Calculations on MgSiO3 ilmenite (-2% (0001) biaxial strain) with PBE yield a strain energy E_s of 12.71 meV per atom and an avg. in-plane stress (+ = tension) of -11.19 GPa. With EAM (force field), we obtain for Al4Ni2TaTi in Pmm2 ([001], [010] shear strain component = +2.25%) (remark: doubtful: it relaxed to a cell whose proportions differ from the given one's by over 8%) a strain energy E_s of 0.205 meV per atom and a tangential stress of 0.194 GPa. With rigid-ion Morse (force field), we obtain for SnZrSr2O6 in I4/m ((110) biaxial strain, ε_∥ = +2%, ε_⊥ = 0) a strain energy E_s of 13.01 meV per atom and an avg. in-plane stress (+ = tension) of 7.123 GPa. Calculations on Zn3HgCdS5 in R3m (-2.25% (11-20) biaxial strain) with Stillinger-Weber (force field) yield a strain energy E_s of 10.14 meV per atom and an avg. in-plane stress (+ = tension) of -3.420 GPa. With r2SCAN, we obtain for MgSnGe2Sb4 in Cm (+3% uniaxial strain along [010]) (remark: doubtful) a strain energy E_s of 4.173 meV per atom. Calculations on SnGeSi4 in P3m1 (-0.75% uniaxial deformation along [1-100]) with MACE-MPA-0 (machine-learned potential) yield a strain energy E_s of 0.380 meV per atom and a σ (uniaxial, tension positive) of -0.692 GPa. With PBE, we obtain for Heusler AlFe2V (+2% (110) biaxial strain) a strain energy E_s of 12.06 meV per atom and an avg. in-plane stress (+ = tension) of 8.052 GPa. With PBEsol, we obtain for NbScSi2 in Pmn2_1 (-1.2% (010) biaxial strain) a strain energy E_s of 4.362 meV per atom and an avg. in-plane stress (+ = tension) of -3.489 GPa.